* Cs₂CdPbBr₆ (P4/mmm, #123), superlattice with a 1 + 1 repeat: PET-OMAD-S (machine-learned potential) formation energy per atom -1.37 eV per atom
* CoPtNi₂ (P2/m, #10): PBEsol formation energy per atom -0.02 eV per atom
* Ru₄Ir₂CoNi (P4/mmm, #123), superlattice with a 1 + 1 repeat: LDA (remark: doubtful: it includes the strain energy of another functional's geometry) formation energy per atom 0.12 eV per atom
* Bi₂Se₂Te, atomically thin sheet: LAK (remark: doubtful: it includes the strain energy of another functional's geometry) formation energy per atom -0.18 eV per atom